{"formula": "adsorbed Mo monomer on compressively strained Au(111) (3%, biaxial)", "xc": "r2SCAN+rVV10", "remark": "the adatom is metastable, as it's lower once it enters or rearranges the surface", "distance to the nearest Au atom (at its lowest site) [Å]": 2.74, "height above the clean surface's outermost atom (at its lowest site) [Å]": 2.13, "Bader charge (at its lowest site) [e]": 0.70, "magnitude of its Hirshfeld spin moment (at its lowest site) [μB]": 4.22}